Simulation summary

- a-SiO$_2$ with an OH site density of 4.1 sites/nm², reaction O-H* + SiH(NMe2)3 → O-Si(NMe2)3* + H2 (SiH(NMe2)3 = tris(dimethylamino)silane), 1.45 nm² of surface per supercell: optB88-vdW//r2SCAN+rVV10 (remark: r2SCAN+rVV10 missed its lab check on barriers; one patch of a glass that a learned potential made; the slab has a lower form) activation barrier relative to the adsorbed state 1.38 eV, TS energy relative to separated reactants -0.13 eV
- Si(100)-(2×1), with one F on each dimer atom, etch step (*Si)SiF3 → *SiF + SiF2(g) (SiF2 leaving; once the site has reacted with 2 F2), 1.18 nm² cell: ωB97M-V//r2SCAN+rVV10 (remark: r2SCAN+rVV10 missed its lab check on barriers) ΔE‡ 2.11 eV, E$_a$,rev (from the adsorbed products) 0.22 eV, overall activation energy with desorption included, taken as the largest climb from any state to a later one 2.20 eV
- amorphous Si3N4 with 4.3 NH2 and 4.3 NH per nm², reaction C3H7Cl2Si* + H2O → C3H8Cl2OSi + H* at a full inhibitor layer of trichloro(propyl)silane (bound by Si(nPr)Cl3 + H* → SiC3H7Cl2* + HCl; 2.6 per nm²), 1.16 nm² cell: r2SCAN+rVV10 (remark: this method missed its lab check on layers' densities and losses; a higher saddle may lie on the way; its edge-sharing tetrahedra may be unusually reactive; one patch of a glass that a learned potential made; the slab has a lower form) activation barrier relative to the adsorbed state 1.14 eV, TS energy relative to separated reactants 0.76 eV
- Si$_2$N$_2$O (amorphous, surface groups per nm²: 1.7 NH$_2$, 3.4 OH, 3.4 NH), etch step (*NH)2(*O)SiF + HF(g) + H2O(g) → (*NH)(*O)SiF2 + *NH2 + H2O(g) (HF breaking the Si-N back bond, with H2O as the proton's relay), reactant geometry at the Si center: r(Si-F) = 1.59 Å, r(Si-O) = 1.64 Å, r(Si-N) = 1.69, 1.71 Å, the 1.71 Å bond dissociates, in-plane cell area 1.18 nm²: rev-vdW-DF2//r2SCAN+rVV10 (remark: r2SCAN+rVV10 missed its lab check on barriers; its edge-sharing tetrahedra may be unusually reactive; one patch of a glass that a learned potential made; one site of one small amorphous model; the surface is metastable, as it has a lower form) E$_a$ (from the adsorbed state) 0.77 eV, barrier height relative to the separated reactants -0.37 eV, reverse barrier height measured from the adsorbed product state 1.30 eV
- hydroxylated α-Al$_2$O$_3$ substrate, (0001) face, bridging OH site density 15.3 nm⁻², reaction O-H* + O-AlMe2* → (O)2AlMe* + CH4 (later ligand exchange; following O-H* + AlMe3 → O-AlMe2* + CH4; the grafted Al is bonded to one O and one OH of the surface), slab model with a 1.37 nm² lateral cell: rev-vdW-DF2//r2SCAN+rVV10 (remark: r2SCAN+rVV10 missed its lab check on barriers) forward reaction barrier, E$_a$,fwd 0.73 eV, activation energy of the reverse reaction starting from the adsorbed products 1.97 eV
- otherwise H-covered GaN(0001), with one Si atom in the nearest like top site that isn't bonded to the site, reaction NH2* + H* → NH3(g) (recombinative desorption) at two neighbouring top atoms (Ga-NH2 and Ga-H), H on three top atoms in four, 1.05 nm² cell: HSE06-D3(BJ)//r2SCAN+rVV10 (remark: r2SCAN+rVV10 missed its lab check on barriers; a higher saddle may lie on the way; the surface rearranged as it relaxed) forward reaction barrier, E$_a$,fwd 1.89 eV, activation energy of the reverse reaction starting from the adsorbed products 0.53 eV, overall reaction barrier, maximum energy rise from any state to a subsequent state, including product desorption 2.90 eV
- Si$_{0.5}$Ge$_{0.5}$(100)-(2×1) with its dimer atoms each bearing one F, etch step (*Si)2(*SiF)GeF + HF(g) → (*Si)2GeF2 + *SiHF (HF breaking the Ge-Si dimer bond), initial first coordination shell of one Ge: F at 1.74 Å and Si at 2.40, 2.41, 2.46 Å, in-plane cell area 1.22 nm²: rev-vdW-DF2//r2SCAN+rVV10 (remark: r2SCAN+rVV10 missed its lab check on barriers; one random arrangement of the alloy) E$_a$ from the adsorbed state 1.40 eV, TS energy relative to separated reactants 1.05 eV, energy barrier for the back reaction 1.73 eV
- hydrogen-passivated germanium (001) surface with 2×1 periodicity, reaction SiCl2(g) + H* → SiHCl2* (insertion in a surface bond) at a surface Sn atom next to Ge, slab model with a 2.56 nm² lateral cell: ωB97M-V//r2SCAN+rVV10 (remark: not checked against measurements) E$_a$ from the adsorbed state 0.66 eV, transition state energy with respect to the isolated reactants 0.03 eV, activation energy for the back reaction 2.03 eV
- bare TiN(100), reaction MoF6 → MoF5* + F*, 1.16 nm² cell: rev-vdW-DF2//r2SCAN+rVV10 (remark: r2SCAN+rVV10 missed its lab check on barriers; a structure isn't fully relaxed; the path was followed in a higher electronic state) activation barrier relative to the adsorbed state 0.43 eV, TS energy relative to separated reactants -3.62 eV
- H-terminated Si$_{0.75}$Ge$_{0.25}$(001)-(2×1) at the in-plane lattice parameter of Si (−1.0% strain), reaction H* + H* → H2(g) (recombinative desorption) at the two atoms of one dimer (Si-H and Si-H), slab model with a 2.36 nm² lateral cell: r2SCAN+rVV10 (remark: this method missed its lab check on barriers; one random arrangement of the alloy) forward reaction barrier, E$_a$,fwd 2.68 eV, activation energy of the reverse reaction starting from the adsorbed products 0.54 eV
- fluorinated anatase TiO$_2$(101) (10.3 F nm⁻²), ligand transfer F* + SiCl2(CH3)2 → Cl* + SiFCl(CH3)2, which hands Cl to a top Ti atom (originally bonded to 4 O and 2 F), periodic surface cell, 1.16 nm² in area: RPBE//r2SCAN+rVV10 (remark: r2SCAN+rVV10 missed its lab check on barriers) E$_a$ from the adsorbed state 1.77 eV, TS energy relative to separated reactants 2.00 eV, E$_a$,rev (from the adsorbed products) 0.60 eV
- amorphous HfO2 with 6.7 OH per nm², reaction [C5H7O2]* + Ru(EtCp)2 → EtCp* + [C5H7O2]Ru(EtCp)* (Ru(EtCp)2 = bis(ethylcyclopentadienyl)ruthenium) at a full inhibitor layer of acetylacetone (enol) (bound by Hacac + OH* → C5H7O2* + H2O; 3.3 per nm²), 1.19 nm² cell: HSE06-D3(BJ)//r2SCAN+rVV10 (remark: not checked against measurements; crowded by its periodic images; from a constrained structure, not a true saddle; one patch of a glass that a learned potential made) activation barrier relative to the adsorbed state 4.85 eV